Simulation summary

r²SCAN+rVV10 run on pristine Rh(111), surface Rh atom (bonded to 9 Rh, and to Zn of the adsorbate; level with the adsorbate-free surface's top heavy atom; one of 3 alike) beside the adsorbed product of the step ZnEt2 → ZnEt* + Et*, coverage 1.01 per nm² (remark: the product may have lower forms) finished: shortest Rh-Rh bond distance = 2.65 Å, longest Rh–Rh bond length = 2.72 Å, surface–adsorbate Rh–Zn bond length = 2.59 Å